First-principles data

Within PBE, Zr2NbRu3Si3 [Amm2] (-1% uniaxial strain along [010]) is found to have a density of electronic states g(E) within roughly 0.2 eV on either side of the Fermi level of 0.596 states/eV per atom. Within PW91, Cu3TeS3Cl [R3m] (+1% biaxial strain in the (11-20) plane, other dimensions held) is found to have a calculated Eg (direct) of 0.857 eV.